First-principles data

formula & system & method & r(H-As) of the shorter of the two newly formed bonds in the final state [Å] & R_H–As (product, longer of two bonds formed) [Å] \\
\hline
clean GaAs(001)-β2(2×4) & reaction H2(g) → H* + H* (dissociative adsorption) at the two atoms of one dimer (bare As and bare As), outermost-layer dimer, 2.55 nm² slab cell & r²SCAN+rVV10 & 1.51 & 1.53 \\